{"formula": "F_O defect in amorphous InGaZnO4 with a low mass density of 4.75 g cm⁻³", "case": "at an O site originally bonded to Ga at 1.82 Å, In at 2.15 Å, In at 2.16 Å, Fermi level at the conduction band minimum, against ½F2 and ½O2", "xc": "DD-PBE0", "remark": "a learned potential made the glass; not checked against measurements; one site in one model; includes a lasting rearrangement of the glass", "energy of formation for charge state -1 [eV]": -0.86}
{"formula": "Ru(CH2C(CH)CH2) moiety bound to the (10-11) face of elemental ruthenium", "xc": "optB88-vdW//rev-vdW-DF2", "remark": "the same calculation in rev-vdW-DF2 missed its lab check", "energy of formation from Ru(s), CH4(g) and H2(g) [eV]": 3.40}
{"formula": "surface vacancy on fcc Rh(100)", "case": "ideal cut", "xc": "RPBE", "remark": "not checked against measurements", "formation energy with respect to the bulk [eV]": 0.56}
{"formula": "CH3CNHCH2 adsorbed on Ir(111)", "xc": "r²SCAN+rVV10//rev-vdW-DF2", "remark": "the same calculation in rev-vdW-DF2 missed its lab check", "E_form (ref. CH4(g), NH3(g), H2(g)) [eV]": 1.82}
{"formula": "SiCl3 on the Si/Ti-terminated C54 TiSi2(131) surface (a < b < c setting)", "xc": "r²SCAN+rVV10//rev-vdW-DF2", "remark": "the same calculation in rev-vdW-DF2 missed its lab check; some starts fell apart, so it may be short-lived", "E_form (ref. HCl(g), SiH4(g), H2(g)) [eV]": -4.49}
{"formula": "H_i defect in amorphous In-Ga oxide, cation ratio In:Ga = 2:1", "case": "mean over sites, Fermi level at the conduction band minimum, against ½H2", "xc": "HISS", "remark": "a learned potential made the glass; not checked against measurements", "energy of formation for charge state +1 [eV]": -0.62, "formation energy of the defect with charge -1 (non-hydride configurations excluded at charge -1) [eV]": 0.90}
{"formula": "CH2CC adsorbed on Mo(111)", "xc": "r²SCAN+rVV10//rev-vdW-DF2", "remark": "the same calculation in rev-vdW-DF2 missed its lab check", "ΔE_form (ref. CH4(g) and H2(g)) [eV]": 2.35}
{"formula": "F_i defect in amorphous In-Ga oxide, cation ratio In:Ga = 1:1", "case": "at a site where it rests at charge -1 as a fluoride ion, with F bonded to In at 2.14 Å, Fermi level at the conduction band minimum, against ½F2", "xc": "HSE06 (relaxed in HSE06)", "remark": "a learned potential made the glass; not checked against measurements; one site in one model", "energy of formation for charge state -1 [eV]": -3.07}
{"formula": "O_i defect in amorphous In-Zn oxide, cation ratio In:Zn = 1:1", "case": "at a site where it rests at charge 0 as a peroxide ion, with O bonded to Zn at 2.16 Å, In at 2.18 Å, In at 2.30 Å, and O bonded to Zn at 2.16 Å, In at 2.16 Å, In at 2.39 Å, Fermi level at the conduction band minimum, against ½O2", "xc": "hybrid DFT (HSE06)", "remark": "a learned potential made the glass; not checked against measurements, and a related check on crystals missed; one site in one model", "energy of formation for charge state 0 [eV]": 0.93, "energy of formation for charge state -2 [eV]": -0.45}